First-principles data

CsAgTcCl6 (space group P-31c) | r2SCAN+rVV10 | Tc–Cl nearest-neighbor distance: 2.36 Å | Ag–Cl nearest-neighbor distance: 2.73 Å | Cs–Cl nearest-neighbor distance: 3.41 Å
orthorhombic Sc8FeBi2 intermetallic (space group Immm) | r²SCAN | Sc–Fe nearest-neighbor distance: 2.43 Å | shortest Sc–Sc distance: 3.09 Å | Sc–Bi nearest-neighbor distance: 3.17 Å
ZnAlON (space group Pmc21) | r²SCAN | Al–N nearest-neighbor distance: 1.84 Å | Al–O nearest-neighbor distance: 1.87 Å | Zn–N nearest-neighbor distance: 1.94 Å
hexagonal La3ScP5 (lanthanum scandium phosphide) (space group P63/mcm) | r²SCAN | Sc–P nearest-neighbor distance: 2.65 Å | shortest P–P distance: 2.95 Å | La–P nearest-neighbor distance: 2.96 Å